Calculated properties

## orthorhombic RuCuO4 [No. 30], neutral O-site vacancy (next to 2 Cu and 1 Ru), 24-atom cell, μi = μi(pure element)
r²SCAN results
energy of formation: 1.5 eV

## Cs3H2Br [P-3m1], Rb substituting for Cs (next to 6 H), 1 in 12
r2SCAN0 results
computed largest spacing between adjacent energy levels near the Fermi level: 4.536 eV
computed occupied-unoccupied gap: 4.536 eV

## rhombohedral HfNiSi [No. 166], neutral Hf-on-Ni antisite defect (7-fold site), 36-atom cell, μi = μi(pure element)
GGA-PBEsol results
energy of formation: 5.3 eV

## orthorhombic GdTiO3 [No. 62]
r²SCAN results
electronic DOS in a window of about ±0.4 eV centered on the Fermi energy: 0.388 states/eV per atom
spin polarization near EF: 28.48 %
highest spin magnetic moment among all atomic sites: 6.792 Bohr magnetons

## CoAg2Cu [P3m1]
MACE-MPA-0 (machine-learned potential) results
elastic stiffness coefficient c44: 25.93 GPa
Poisson's ratio (Hill): 0.354

## In3GaPAs3 [P1], Sb substituting for As (next to 4 In), 1 in 12
r²SCAN results
energy of substitution: 0.7 eV

## tetragonal Cu8In [No. 139], (1 1 0) surface plane, 11.0-Å-thick slab
r²SCAN results
work function: 4.4 eV

## triclinic Si4Se3S [No. 1]
rev-vdW-DF2 results
computed E_gap: 0.6 eV

## tetragonal La2TiIr4Ge3 [No. 115], neutral Ir-site vacancy (site 2 of 3), 30-atom cell, μi = μi(pure element)
GGA-PBEsol results
energy of formation: 1.8 eV

## WAlSe4 [C2/m]
revTPSS results
cell volume per atom: 21 Å³/atom

## wolframite-type zinc tungstate, Fe-on-W substitution, 1-in-4 replacement
GGA-PBEsol results
remark: doubtful
computed largest spacing between adjacent energy levels near the Fermi level: 0.668 eV

## tetragonal V2S [No. 129], neutral S-on-vanadium antisite defect (14-fold site), 24-atom cell, V-rich growth conditions
r2SCAN+rVV10 results
remark: doubtful: it includes the strain energy of another functional's geometry
energy of formation: 3.0 eV